Calculated properties

compound  space group  method  energy of mixing from NiTe2 and CoTe2 in the Pa-3 structure [meV/atom]
CoNiTe4  P21/c, no. 14  PET-OMat-S (machine-learned potential)  2.098